DFT results

* AlP (110) (F-43m) on top of Ge (110) (Fd-3m), coincidence cell 3: r²SCAN+rVV10 work of separation (WoS) 1.70 J m⁻², smallest cross-interface atomic separation 2.39 angstrom, dipole-induced potential shift at the interface 0.0564 eV
* TiN(001) on HfO2(110) (polar orthorhombic hafnia structure): r²SCAN+rVV10 interface spacing 1.98 angstrom
* HfSSe/SnS vdW heterojunction: HSE06 with r²SCAN's spin-orbit shift calculated energy gap of SnS 2.13 eV, calculated energy gap of HfSSe 1.41 eV
* Fm-3m Al(111) on C2/c Nb2O5(100): r²SCAN+rVV10 with HSE06 band edges (remark: this method failed a lab check: a barrier's change between two metals on one substrate) Ec − EF at the interface 0.249 eV, EF − Ev at the interface 3.86 eV
* ZnO (0001)B (P6₃mc) on top of WSe₂ (0001) (P6₃/mmc), coincidence cell 2: r²SCAN+rVV10 work of separation (WoS) 0.609 J m⁻², smallest cross-interface atomic separation 2.76 angstrom
* Fm-3m Pd(111) on C2/c GdNbO4(010): r²SCAN+rVV10 smallest cross-interface atomic separation 2.14 angstrom, dipole-induced potential shift at the interface 0.821 eV
* ZnGeO₃ (0001) (R-3) on top of CdS (111)A (F-43m): r²SCAN+rVV10 with HSE06 band edges valence band step from CdS to ZnGeO₃ -1.29 eV, conduction band step from CdS to ZnGeO₃ 1.06 eV
* Ta/InAlP₂ (110): r²SCAN with HSE06 band edges (remark: this method failed a lab check: a barrier's change between two contacts on one III–V crystal; this method failed a lab check: a barrier's change between two nitrides or other such compounds on Si or Ge) Ec − EF at the interface 1.09 eV, EF − Ev at the interface 1.14 eV